HSE12 gives tetragonal RbNaLi₂Se₂ (space group P4mm, #99) a calculated Eg (direct) of 3.193 eV. HSE06 hybrid DFT gives cubic Rb₃SeF (space group Pm-3m, #221) a calculated Eg (direct) of 2.863 eV. HSE06 hybrid DFT predicts that rhombohedral La₂ScAlO₆ (space group R-3, #148) has a calculated Eg (direct) of 6.055 eV. LDA (VWN) predicts that tetragonal Al₂AsSb (space group I-42d, #122) (biaxial ε∥ = +2.4%, (001) plane) has a calculated Eg (direct) of 0.968 eV. RS-DDH gives monoclinic Rb₂Au₆Se₃S (space group Cm, #8) a calculated Eg (direct) of 2.280 eV. HISS gives SiC (space group P3m1) (-3% uniaxial strain along [11-20]) a calculated Eg (direct) of 4.294 eV, an elastic strain energy of 15.92 meV/atom and an axial stress under uniaxial loading (tensile positive) of -17.11 GPa. In the lab, unstrained SiC (3C, F-43m) shows a smallest direct gap of 5.8 eV (X5v-X1c critical point transition, assigned with band calculation, reflectivity). HSE06 hybrid DFT predicts that orthorhombic GeZr₂TiO₈ (space group Cmm2, #35) (cell parameters taken from HfZr₂TiO₈) has a calculated Eg (direct) of 3.678 eV. HSE06 hybrid DFT gives CsK2P (space group Fm-3m) (on the lattice of RbK2P) a calculated Eg (direct) of 2.208 eV.